DFT results

compound	system	method	pairing energy (positive if bound) for Fermi energy at the valence band edge [eV]	pairing energy (positive if bound) for Fermi energy at mid-gap [eV]	pairing energy (positive if bound) for Fermi energy at the conduction band edge [eV]
rhombohedral perovskite LaAlO$_3$	fluorine at the oxygen position paired with strontium at the lanthanum position	HSE06 hybrid DFT	0.03	0.27	0.27